crystal  space group  functional  result
Zr4Cu2In5  P2/m, monoclinic  r²SCAN  ωp 2.90 eV; r.m.s. Fermi speed 3.09 ×10⁵ m/s; product of electrical resistivity ρ and carrier mean free path λ 19.4 ×10⁻¹⁶ Ω m²; lowest plasma frequency ωp 1.87 eV; largest principal plasma frequency 4.05 eV; resistivity–mean free path product along the best axis 10.1 ×10⁻¹⁶ Ω m²
Nb3AlB4  Pmmm, orthorhombic  r²SCAN  ωp 4.53 eV; r.m.s. Fermi speed 4.07 ×10⁵ m/s; product of electrical resistivity ρ and carrier mean free path λ 11.2 ×10⁻¹⁶ Ω m²; lowest plasma frequency ωp 2.93 eV; largest principal plasma frequency 5.17 eV; resistivity–mean free path product along the best axis 8.42 ×10⁻¹⁶ Ω m²
Ca3LaSe4  Cmmm, orthorhombic  r2SCAN+rVV10  ωp 3.22 eV; r.m.s. Fermi speed 6.37 ×10⁵ m/s; product of electrical resistivity ρ and carrier mean free path λ 30.5 ×10⁻¹⁶ Ω m²; lowest plasma frequency ωp 2.97 eV; largest principal plasma frequency 3.42 eV; resistivity–mean free path product along the best axis 27.7 ×10⁻¹⁶ Ω m²
ScTiIrCu  F-43m, cubic  r²SCAN  ωp 3.57 eV; r.m.s. Fermi speed 2.94 ×10⁵ m/s; product of electrical resistivity ρ and carrier mean free path λ 11.6 ×10⁻¹⁶ Ω m²
RuCl2F5  P-1  r2SCAN+rVV10  ωp 0.64 eV; r.m.s. Fermi speed 1.04 ×10⁵ m/s; product of electrical resistivity ρ and carrier mean free path λ 144 ×10⁻¹⁶ Ω m²; lowest plasma frequency ωp 0.09 eV; largest principal plasma frequency 1.07 eV; resistivity–mean free path product along the best axis 52.7 ×10⁻¹⁶ Ω m²
Sc4PdAl  F-43m  r²SCAN  ωp 1.16 eV; r.m.s. Fermi speed 1.18 ×10⁵ m/s; product of electrical resistivity ρ and carrier mean free path λ 48.1 ×10⁻¹⁶ Ω m²; transport spin polarisation 39 %
LaPdAl4Ge2  R-3m  r²SCAN  ωp 3.43 eV; r.m.s. Fermi speed 6.84 ×10⁵ m/s; product of electrical resistivity ρ and carrier mean free path λ 30.5 ×10⁻¹⁶ Ω m²; lowest plasma frequency ωp 2.29 eV; largest principal plasma frequency 3.87 eV; resistivity–mean free path product along the best axis 24.0 ×10⁻¹⁶ Ω m²
CaMgAu  P-62m  r²SCAN  ωp 4.29 eV; r.m.s. Fermi speed 5.71 ×10⁵ m/s; product of electrical resistivity ρ and carrier mean free path λ 16.6 ×10⁻¹⁶ Ω m²; lowest plasma frequency ωp 4.01 eV; largest principal plasma frequency 4.81 eV; resistivity–mean free path product along the best axis 14.1 ×10⁻¹⁶ Ω m²
NbCoRu  C2/m, monoclinic  r²SCAN  ωp 3.23 eV; r.m.s. Fermi speed 2.87 ×10⁵ m/s; product of electrical resistivity ρ and carrier mean free path λ 14.8 ×10⁻¹⁶ Ω m²; lowest plasma frequency ωp 2.93 eV; largest principal plasma frequency 3.66 eV; resistivity–mean free path product along the best axis 11.6 ×10⁻¹⁶ Ω m²
Na2Rh3O6  C2/m  r²SCAN  ωp 1.15 eV; r.m.s. Fermi speed 1.43 ×10⁵ m/s; product of electrical resistivity ρ and carrier mean free path λ 64.2 ×10⁻¹⁶ Ω m²; lowest plasma frequency ωp 0.28 eV; largest principal plasma frequency 1.51 eV; resistivity–mean free path product along the best axis 39.4 ×10⁻¹⁶ Ω m²
SrCuGe  Imm2, orthorhombic  r²SCAN  ωp 3.03 eV; r.m.s. Fermi speed 4.96 ×10⁵ m/s; product of electrical resistivity ρ and carrier mean free path λ 30.1 ×10⁻¹⁶ Ω m²; lowest plasma frequency ωp 2.61 eV; largest principal plasma frequency 3.55 eV; resistivity–mean free path product along the best axis 18.4 ×10⁻¹⁶ Ω m²
SrLa5Au6  Cmmm, orthorhombic  r²SCAN  ωp 4.29 eV; r.m.s. Fermi speed 5.11 ×10⁵ m/s; product of electrical resistivity ρ and carrier mean free path λ 14.5 ×10⁻¹⁶ Ω m²; lowest plasma frequency ωp 4.05 eV; largest principal plasma frequency 4.67 eV; resistivity–mean free path product along the best axis 12.2 ×10⁻¹⁶ Ω m²